Simulation summary

formula	symmetry	case	method	remark	result
Ti3SiC2	P63/mmc	Cr on Si's site	r²SCAN	not checked against measurements	solution energy (against bulk Cr and bulk Si) 1.76 eV
Rh(hfac)(CO)2(g) + HCl(g) → RhCl(CO)2(g) + Hhfac(g)	-	Hhfac: hexafluoroacetylacetone (enol), hfac: hexafluoroacetylacetonate	r2SCAN-D4//ωB97X-D3(BJ)	the same calculation in ωB97M-V missed its lab check on transition metals' reaction enthalpies	reaction enthalpy at 298 K 86.4 kJ/mol
near-interface O vacancy in HfO2/SiO2/strained Si0.75Ge0.25(001) (in-plane lattice constant of Si)	-	d = 1.3 Å from interface 1 (upper Si0.75Ge0.25(001)/a-SiO2 interface) into amorphous SiO2, coordinated by 2 Si	HISS	one site in one model; one charge is only metastable; not converged with the cell's size; the same calculation in HSE06 missed its lab check	transition level above valence band of Si0.75Ge0.25 (+2/0) -0.37 eV; transition level above valence band of Si0.75Ge0.25 (+1/0) -0.97 eV
amorphous GeSe2	-	reaction Ge-Se + HF → Ge-F + H-Se of one molecule with one Ge-Se bond, at one 2.41 Å bond picked as typical, with the attacked Ge bonded to 4 Se, and the leaving Se to 2 Ge at an angle of 103° to the bond	transition-state theory on r2SCAN+rVV10	not checked against measurements; a learned potential made the glass; may be several orders of magnitude too high; rough, as the saddle's unstable mode wasn't resolved; a higher saddle may lie on the way; no tunnelling or back reaction	log10 of the rate constant in s⁻¹ (once the molecule is beside the bond, 25 °C) -7.9
the aqueous cleavage of the Hf-N bond of HfF3-NH2 (a cluster model of the oxidised surface of a nitride of Hf) by HF with H3O⁺	-	3 further explicit waters, etchant at 1 mol/L, its parts already together, a path on which the metal first binds the new group	ωB97M-V/SMD//B3LYP-D4	this method missed its lab check; the metal has fewer neighbors than in many solids, so may react far more easily than its film; the metal may hold too few waters; ωB97M-V's barriers on metals are below measured ones	Gibbs energy barrier at 25 °C (largest rise from the reactants or any minimum reached first) 47.0 kJ/mol; log10 of the Eyring rate per bond in s⁻¹ (25 °C, 1 mol/L of preassociated etchant) 4.6
Ni(CH2CHCH2)2(ads) → Ni(CH2CHCH2)(CH2CHCH)(ads) + H(ads) on NiSi2(111) (Si termination, Si precoverage 15.6 nm⁻²)	-	1.15 nm² of surface per periodic cell	harmonic transition-state theory on r2SCAN+rVV10//rev-vdW-DF2	the same calculation in rev-vdW-DF2 missed its lab check on clean surfaces' barriers; the surface itself rearranges; the layer rearranges into a higher form than its reference, and a lower one may exist; may be too fast, as any rise to the separated fragments isn't counted	log10 of the forward rate constant in s⁻¹ (200 °C) 0.0; log10 of the forward rate constant in s⁻¹ (300 °C) 2.3; log10 of the forward rate constant in s⁻¹ (400 °C) 4.0; log10 of the reaction probability per collision from the gas (300 °C) 0.0
third intermediate in the aqueous cleavage of the Zr-O bond of Zr(OH)3-OSi(OH)3 (a cluster model of a silicate of Zr) by H2O2 (keeping its O-O bond)	-	3 further explicit waters, etchant at 1 mol/L, a path on which the metal first binds the new group; at this point: with the bond whole and a new group other than water on the metal	ωB97M-V/SMD//B3LYP-D4	-	Zr-O Wiberg bond order (bond to the leaving group) 0.65; intrinsic atomic orbital charge on the leaving O -0.99 e
GaP (F-43m) with Be replacing 3.12% of the Ga atoms (7.7×10²⁰ cm⁻³)	-	neutral dopants in a periodic supercell, undoped r2SCAN lattice parameters, without SOC	TASK on r2SCAN geometries	not checked against measurements	number of free holes per dopant 1
Sc-substituted polar orthorhombic Hf0.5Zr0.5O2 with Sc on 12.5% of cation sites and 3.12% of the O sites vacant to compensate it	-	+2% biaxial strain relative to the polar phase's (111) plane, lowest-energy orientation for this phase, one Hf14Zr14Sc4O62 SQS cell	PBEsol	not checked against measurements; the polar phase is strongly distorted; the best-oriented polar phase is strongly distorted	energy relative to the polar Pca21 film 0.0 meV per formula unit
the transition state of the gas-phase reaction MoO2(acac)2 + SiH(NH2)3 → MoH(O)(OSi(NH2)3)(acac)2	-	singlet path; second reactant: a molecular model of a hydride on nitride; surface modeled: silicon nitride; acac: acetylacetonate	ωB97X-D3(BJ)	-	Si-H distance (breaking bond) 1.56 Å; Si-H Mayer bond order (breaking bond) 0.56; Mo-H distance (forming bond) 1.91 Å; Mo-H Mayer bond order (forming bond) 0.39; Si-O distance (forming bond) 2.15 Å; Si-O Mayer bond order (forming bond) 0.36
TiN(111) with a complete O monolayer at the would-be N positions and 1/3 ML of H bound to O	-	F atom (in CHF2; bonded to C; accepting an H bond from O; one of 2 alike) of reacted CF2 (turned into CHF2 (with H from the slab, on O)), surface concentration Γ = 1.08 nm⁻²	PBEsol ΔSCF on r2SCAN+rVV10 geometries	not checked against measurements; an idealized termination; other products may be lower; the hole is probably overscreened in this small cell	core-level F 1s binding-energy shift (relative to F bonded to C in gaseous CF2, after adding the adsorbate-free surface's work function) -4.10 eV
hydroxylated m-HfO2 (-111) with 2.3/nm² terminal OH and 2.3/nm² bridging OH, subsequently modified by replacing OH with F (4.6/nm²)	-	recoil ejection of Hf from the surface, kick along the outward normal to the Hf atom, which has 5 Hf-O and 2 Hf-F bonds to the surface and lies 1.19 Å below the highest atom, 1.31 nm² cell at 0 K, one trajectory after a recoil of 22.85 eV, the departing fragment being the kicked atoms with any ligands that hung on them, less any that have broken away	r2SCAN molecular dynamics	-	magnetic moment within the departing fragment's atomic spheres (at 134.2 fs) 0.00 μB; magnetic moment within the departing fragment's atomic spheres (at 172.46 fs) 0.00 μB; magnetic moment within the departing fragment's atomic spheres (at 203.73 fs) 0.00 μB; magnetic moment within the departing fragment's atomic spheres (at 240.24 fs) 0.00 μB
Si-site P at the commensurate tetragonal MoSi2(110)/TiN(111) heterointerface, N-terminated on the TiN side	-	most open Si site, solute density 1/0.71 nm⁻², coincidence cell 4:9, twist 0.1°, ε(TiN) = 0.9%, 0.6%	r²SCAN	not checked against measurements; an idealized interface, with no sites tried inside the TiN	segregation energy from a substitutional site in bulk MoSi2 (negative if bound) -0.49 eV
gaseous GeCl3Br	-	name: bromotrichlorogermane	binary-encounter-Bethe (BEB) theory on G0W0 levels//ωB97X-D3(BJ)	not checked against measurements	total electron-impact ionization cross section at 12 eV 0.0995 Å²; total electron-impact ionization cross section at 15 eV 2.17 Å²; total electron-impact ionization cross section at 20 eV 6.50 Å²; total electron-impact ionization cross section at 30 eV 12.1 Å²; total electron-impact ionization cross section at 50 eV 16.2 Å²; total electron-impact ionization cross section at 70 eV 16.8 Å²
Ge(100)-2×1 saturated with one OH and one H per dimer (OH groups aligned on one side of the row)	-	those unreacted O-H bonds that were held in place (1 per cell) around the step O-H* + MoO2Cl2 → O-MoO2Cl* + HCl, cell covering 1.3 square nanometres	finite-field PBEsol	not checked against measurements; the product may have lower forms; each bond is taken as a local mode	summed infrared intensity of their stretches (after the step, field normal to the surface) 5 km/mol
In-Ga-Zn oxide (amorphous, 2:3:1 metal atomic ratio)	-	O atom (neighbours Ga at 1.85 Å (which has 5 O), Ga at 1.87 Å (5 O), In at 2.21 Å (5 O)), defect-free quenched configuration #8	r2SCAN ΔSCF	not checked against measurements; a learned potential made the glass	core-level O 1s binding-energy shift (relative to its element's mean in the defect-free film) -0.11 eV
amorphous In-Ga-Zn oxide (In:Ga:Zn = 3:2:1)	-	O atom (neighbours Ga at 1.81 Å (which has 4 O), In at 2.11 Å (5 O), In at 2.16 Å (6 O)), defect-free, quenched sample 3, 1 eV broadening, energy scale calibrated to ZnO's measured peak	r2SCAN with half a core hole	such values missed their lab check; a learned potential made the glass	onset of the O K-edge absorption (where the cross-section reaches 0.25 Mb) 532.03 eV; centroid of the O K-edge absorption (over 528 to 548 eV) 538.67 eV; peak energy of the O K-edge absorption (1st of 3 peaks) 534.5 eV; peak energy of the O K-edge absorption (2nd of 3 peaks) 537.4 eV; peak energy of the O K-edge absorption (3rd of 3 peaks) 539.2 eV
AlClI2* → AlI2* + Cl* on η2-CuAl(001) (Al/Cu-terminated, axis convention b < c < a)	-	-	rev-vdW-DF2	-	Al-Cl distance in the transition state (breaking bond) 2.73 Å; magnitude of the transition state's imaginary frequency (rigid slab) 18 cm-1; net Bader charge on the adsorbate in the transition state -0.99 e; zero-point correction to the forward barrier -0.02 eV
In-Ga-Zn oxide (amorphous, 2:1:2 metal atomic ratio)	-	O atom (bonded to 3 In and 1 Zn; 3.00 Å from the defect) at an O vacancy with one H 2.2 Å away (charge -1; as H on metal; the missing O was bonded to 1 In and 3 Zn; the metals nearest to the vacant site are Zn at 1.5 Å, In at 1.9 Å, Zn at 2.4 Å, Zn at 2.5 Å and Zn at 3.7 Å)	HSE06 on r2SCAN geometries	such values missed their lab check; a learned potential made the glass; metals trap two of the electrons, and in HSE06 such forms are almost never as stable as charge +1	quadrupole coupling C_Q of ¹⁷O 1.44 MHz
C on O's site with added F near the interface of amorphous SiO2 on amorphous InGaZnO4 (model 2)	-	6.6 Å into the amorphous InGaZnO4 from interface 1	r²SCAN	one site in one model; includes a wider rearrangement of the stack; an unsure charge correction; not checked against measurements	binding energy (positive if bound) relative to interstitial F 7.0 Å into the amorphous InGaZnO4 (Fermi level at the VBM of amorphous InGaZnO4) 0.25 eV; binding energy (positive if bound) relative to interstitial F 7.0 Å into the amorphous InGaZnO4 (Fermi level at mid-gap of amorphous InGaZnO4) 0.25 eV; binding energy (positive if bound) relative to interstitial F 7.0 Å into the amorphous InGaZnO4 (Fermi level at the CBM of amorphous InGaZnO4) 0.36 eV
gamma-InSe	R3m	interstitial Cr	DD-RSH-CAM	a lower state may be missing; this method missed its lab check on levels	emission width at 300 K (electron capture at charge +2) 0.23 eV
a Si vacancy near the interface of nitrided SiO2 on the polar faces of 4H-SiC	-	3.8 Å into the 4H-SiC from interface 2, the C face, (000-1), of 4H-SiC against nitrided SiO2, at a site bonded to 4 C	HSE06	one site in one model; a metastable level; the defect moves or rebonds away from this site; this method missed its lab check	transition level above valence band of 4H-SiC (0/-1) 1.98 eV; transition level below conduction band of 4H-SiC (0/-1) 1.15 eV; transition level above valence band of amorphous SiO2 (0/-1) 4.29 eV; transition level below conduction band of amorphous SiO2 (0/-1) 3.18 eV
hydroxylated wz-ZnO ((10-10)) with surface densities of 3.0 terminal OH, 3.0 bridging OH and 3.0 H2O per nm²	-	reaction O-H* + MgCp2 → O-Mg(C5H5)* + CpH (first ligand exchange), cell cross-section 1.34 nm² parallel to the surface	RPBE//r2SCAN+rVV10	not checked against measurements; other bonds change too	adsorption energy before reaction (negative if bound) 0.48 eV; reaction energy (from the separated reactants to the separated products) -0.55 eV; reaction energy (from the separated reactants to the adsorbed products, before desorption) -0.36 eV; desorption energy of the gaseous product -0.20 eV
amorphous SiC:H with a hydrogen content of 42 at.% (simulation cell Si40C44H60)	-	reaction Si-CH3 + H2S → Si-SH + CH4 of one molecule with one Si-CH3 bond, one representative 1.89 Å Si–C bond, attacked Si bonded to 4 C, leaving C bonded to 3 H and 1 Si at 111°, 111° and 112° to the bond, before the molecule arrives	r2SCAN+rVV10	the glass is a bond-switching model	Bader charge of the attacked Si 2.72 e; Bader charge of the leaving C -0.70 e
4H-SiC	P63mc	Mg on Si's site next to Mg on Si's site, 4H polytype, charge +1, spin 5/2, on the hexagonal site of Si and the quasi-cubic site of Si, about Cs symmetry, nucleus: C with 4 Si at 1.88 to 1.89 Å, 5.58 Å from the atom with the most spin, mean of 2 alike	PBEsol on HSE06 geometries	not a gapped ground state in this method	isotropic ¹³C hyperfine coupling a 1.86 MHz; axial ¹³C hyperfine coupling b (A∥ = a + 2b) 1.72 MHz; net spin on the atom (in its Voronoi cell) 0.100 electrons
BAs (F-43m) with a substitutional carbon concentration of 1.1×10²¹ cm⁻³ (3.12% of the boron sublattice)	-	periodic impurity array (q = 0), undoped r2SCAN latt. params., site sym. -43m	r²SCAN	not checked against measurements	mean nearest-neighbor distance of C 2.070 Å; displacement of C from the lattice site 0.00 Å; mean nearest-neighbor distance of the replaced atom in the undoped host 2.072 Å
wurtzite AlN alloyed with Ga and Y at 8.33% and 8.33% of the cation sites, respectively	-	zero stress, single Al40Ga4Y4N48 SQS, homogeneous polarization switching via the nonpolar h-BN-like phase	r2SCAN+rVV10	this method missed its lab check; real films switch at far lower fields	intrinsic coercive field from the path's steepest slope (forward) 31.0 MV/cm; intrinsic coercive field from the path's steepest slope (backward) 30.9 MV/cm
zero-bias MIM junction of FE Hf0.5Zr0.5O2(111) (Pca2_1) with Ru(0001) on both sides	-	6 cation planes thick, ordered alloy, hcp Ru strained to fit the film, abrupt single-domain model, polarization counted from cubic fluorite, with Ta in place of the metal of the electrode's first plane at its top interface, polarized toward the top interface, planes counted from the interface that the polarization points away from	r2SCAN+rVV10	not checked against measurements; the film became distorted at an interface	mean cation Bader charge in cation plane 1 2.56 e; mean cation Bader charge in cation plane 2 2.67 e; mean cation Bader charge in cation plane 3 2.67 e; mean cation Bader charge in cation plane 4 2.67 e; mean cation Bader charge in cation plane 5 2.67 e; mean cation Bader charge in cation plane 6 2.35 e
corundum (aluminum(III) oxide)	-	Se incorporated on the O sublattice (Se_O), charge +1, spin 1/2, about C2 symmetry, nucleus: Se with 4 Al at 2.18 to 2.33 Å, part of the defect and with the most spin	PBEsol on HSE06 geometries	this charge is never the stable one; the isotropic part lacks core polarization; in a test radical the isotropic part was over 25% off the all-electron value	isotropic ⁷⁷Se hyperfine coupling a 26.4 MHz; axial ⁷⁷Se hyperfine coupling b (A∥ = a + 2b) 340 MHz
molybdenum hemicarbide	Pbcn, #60	Ti diffusion by exchange with a vacancy, on the Mo site, paired with a V_Mo, axes a < c < b	r²SCAN	-	Bader charge of Ti (in the lowest state) 1.48 e; magnetic moment of Ti (in the lowest state) 0 μB; relaxation volume (in the lowest state) -4.2 Å³; shortest Ti-C distance (in the lowest state) 2.10 Å
amorphous In-Ga-Zn oxide (In:Ga:Zn = 10:1:1)	-	In atom (bonded to 5 O; 3.85 Å from the defect) at interstitial H (charge -1; as a hydroxyl; nearest metals In at 2.4 Å, In at 2.7 Å, In at 2.8 Å, Ga at 2.9 Å and In at 3.4 Å)	HSE06 on r2SCAN geometries	such values missed their lab check, which had only other elements; a learned potential made the glass; the structure isn't a minimum in HSE06; it may ionize in a larger cell; metals trap two of the electrons, and in HSE06 such forms are almost never as stable as charge +1; includes a lasting rearrangement of the glass	quadrupole coupling C_Q of ¹¹⁵In -201 MHz
amorphous indium gallium oxide with an atomic In:Ga ratio of 1:5	-	O atom (neighbours Ga at 1.92 Å (which has 5 O), In at 2.05 Å (6 O), In at 2.08 Å (6 O); H at 2.19 Å; 2.19 Å from the defect) at interstitial H (charge -1; as H on metal; nearest metals Ga at 1.5 Å, In at 2.3 Å, Ga at 2.3 Å, Ga at 3.5 Å and Ga at 3.5 Å)	r²SCAN	not checked against measurements; a learned potential made the glass; usually not the lowest form at this charge; includes a lasting rearrangement of the glass; without the cell's charged background, about 0.2 eV higher per unit of positive charge; with the core hole its sign may differ	initial-state O 1s binding-energy shift (relative to its element's mean in the defect-free film) -0.39 eV; initial-state O 1s binding-energy shift (relative to the same atom without the defect) -0.66 eV